[MACE-MPA-0 (machine-learned potential)] Nb2WAu2 (space group I4/mmm): shear modulus (Hill average) = 54.95 GPa, Young's modulus (Hill average) = 147.4 GPa, elastic constant C11 = 248.3 GPa, elastic constant C12 = 154.1 GPa, elastic constant C13 = 134.8 GPa, elastic constant C33 = 145.6 GPa
[OFR2] HfTiCN (space group Pmma): energy of formation = -1.33 eV/atom
[r2SCAN+rVV10] TiTaZrAl5 (space group P4/mmm): theoretical band gap = 0.00 eV
[HSE06] Hf2TiAl (space group Fm-3m) (remark: doubtful; without LO-TO splitting): top optical phonon = 273 cm-1